Simulation summary

Compound; System; Functional; Remark; Result
an extra Zn atom in amorphous GeO2; Fermi level at mid-gap; r²SCAN; "not checked against measurements; a learned potential made the glass"; energetically favored charge state 2 e
cyclo[CH(SiCl3)CHCHCHCH](ads) → cyclo[CH(SiCl2)CHCHCHCH](ads) + Cl(ads) on Si-terminated HfSi(210) (axis convention b < c < a); -; RPBE//rev-vdW-DF2; the reactant is unbound in this method, so this means little; reaction barrier measured from the adsorbed reactant 0.78 eV
pre-reaction complex of the gas-phase ligand exchange Pt(CH3)2(CO)2 + AlH3 → PtH(CH3)(CO)2 + AlH2(CH3); 2S+1 = 1; ωB97X-D3(BJ); -; "d(Al–C) for the bond formed by the reaction 3.18 Å; bond order (Mayer) of the Al–C bond formed on going from reactants to products 0.07"
C-substituted cubic BN (F-43m) ([C] = 5.3×10²¹ cm⁻³, 6.25% of N sites); periodically doped with neutral impurities, r2SCAN cell parameters from before doping, excluding SOC; HSE06 on r²SCAN geometries; this method missed its lab check; "theoretical band gap change of the undoped host at the same hole concentration in a jellium background -0.043 eV; hole optical effective mass (undoped host, same hole concentration, jellium background) 0.714 m0; unscreened Drude plasma frequency of the pure host with equivalent jellium-compensated hole doping 3.20 eV"